Simulation summary

Within r²SCAN+rVV10, monoclinic K3MnU2Se6 (C2/m) is found to have an electric field gradient V_zz at Mn of 0.47 ×10²¹ V/m², a Mn-site field-gradient asymmetry parameter of 0.14, a magnitude of the Mn quadrupole coupling constant of 3.77 MHz and a highest zero-field quadrupole resonance frequency of the Mn nuclei of 1.13 MHz.
Within r²SCAN, tetragonal Mn4NiIrAl2 (P-4m2) is found to have an electric field gradient V_zz at Ni of 1.22 ×10²¹ V/m², a Ni-site field-gradient asymmetry parameter of 0.00, a magnitude of the Ni quadrupole coupling constant of 4.79 MHz, a highest zero-field quadrupole resonance frequency of the Ni nuclei of 2.40 MHz, an electric field gradient V_zz at Al of 0.87 ×10²¹ V/m² and an Al-site field-gradient asymmetry parameter of 0.64.
Within r²SCAN, BaPb2BrF5 (P4/nmm) is found to have an electric field gradient V_zz at Ba of -0.74 ×10²¹ V/m², a Ba-site field-gradient asymmetry parameter of 0.00, a magnitude of the Ba quadrupole coupling constant of 4.23 MHz, a highest zero-field quadrupole resonance frequency of the Ba nuclei of 2.11 MHz, an electric field gradient V_zz at Br of -2.25 ×10²¹ V/m² and a Br-site field-gradient asymmetry parameter of 0.00.
Within r²SCAN, monoclinic CrRh6Ir2 (C2/m) is found to have an electric field gradient V_zz at Cr of 0.74 ×10²¹ V/m², a Cr-site field-gradient asymmetry parameter of 0.72, a magnitude of the Cr quadrupole coupling constant of 2.69 MHz and a highest zero-field quadrupole resonance frequency of the Cr nuclei of 1.46 MHz.
tetragonal Mg2CdZnSe4 (I-42m) was studied in r²SCAN+rVV10, where its electric field gradient V_zz at Zn equals -0.44 ×10²¹ V/m², its Zn-site field-gradient asymmetry parameter equals 0.00, its magnitude of the Zn quadrupole coupling constant equals 1.31 MHz, its highest zero-field quadrupole resonance frequency of the Zn nuclei equals 0.393 MHz, its electric field gradient V_zz at Se equals 7.78 ×10²¹ V/m² and its Se-site field-gradient asymmetry parameter equals 0.99.
trigonal K3Cu2PdBr9 (P-3m1) was studied in r²SCAN+U+rVV10, where its electric field gradient V_zz at Cu equals 0.58 ×10²¹ V/m², its Cu-site field-gradient asymmetry parameter equals 0.00, its magnitude of the Cu quadrupole coupling constant equals 3.09 MHz and its highest zero-field quadrupole resonance frequency of the Cu nuclei equals 1.54 MHz.
Within r²SCAN, monoclinic Sc2W2C3 (C2/m) is found to have an electric field gradient V_zz at Sc of 1.59 ×10²¹ V/m², a Sc-site field-gradient asymmetry parameter of 0.04, a magnitude of the Sc quadrupole coupling constant of 8.44 MHz, a highest zero-field quadrupole resonance frequency of the Sc nuclei of 1.81 MHz, an electric field gradient V_zz at W of -41.5 ×10²¹ V/m² and a W-site field-gradient asymmetry parameter of 0.48.
trigonal Rb2SeF6 (P-3m1) was studied in r²SCAN, where its electric field gradient V_zz at Rb equals 0.114 ×10²¹ V/m², its Rb-site field-gradient asymmetry parameter equals 0.00, its magnitude of the Rb quadrupole coupling constant equals 0.368 MHz, its highest zero-field quadrupole resonance frequency of the Rb nuclei equals 0.184 MHz, its electric field gradient V_zz at Se equals 0.183 ×10²¹ V/m² and its Se-site field-gradient asymmetry parameter equals 0.00.
Within r²SCAN+U, monoclinic Cs2NpO2F4 (C2/m) is found to have an electric field gradient V_zz at Cs of -2.00 ×10²¹ V/m², a Cs-site field-gradient asymmetry parameter of 0.70, a magnitude of the Cs quadrupole coupling constant of 0.166 MHz, a highest zero-field quadrupole resonance frequency of the Cs nuclei of 0.034 MHz, an electric field gradient V_zz at O of 3.18 ×10²¹ V/m² and an O-site field-gradient asymmetry parameter of 0.02.
orthorhombic Hf2VFeAl2 (Amm2) was studied in r²SCAN, where its electric field gradient V_zz at V equals 1.85 ×10²¹ V/m², its V-site field-gradient asymmetry parameter equals 0.73, its magnitude of the V quadrupole coupling constant equals 2.33 MHz and its highest zero-field quadrupole resonance frequency of the V nuclei equals 0.470 MHz.
Within r²SCAN+rVV10, monoclinic C10H8I2N2O2Pb (C2/c) is found to have an electric field gradient V_zz at O of 25.8 ×10²¹ V/m², an O-site field-gradient asymmetry parameter of 0.50, a magnitude of the O quadrupole coupling constant of 16.0 MHz, a highest zero-field quadrupole resonance frequency of the O nuclei of 4.59 MHz, an electric field gradient V_zz at I of -15.9 ×10²¹ V/m² and an I-site field-gradient asymmetry parameter of 0.75.
Within r²SCAN, tetragonal La2Zn7Al (P-4m2) is found to have an electric field gradient V_zz at La of 6.43 ×10²¹ V/m², a La-site field-gradient asymmetry parameter of 0.11, a magnitude of the La quadrupole coupling constant of 32.0 MHz, a highest zero-field quadrupole resonance frequency of the La nuclei of 6.86 MHz, an electric field gradient V_zz at Al of -1.81 ×10²¹ V/m² and an Al-site field-gradient asymmetry parameter of 0.00.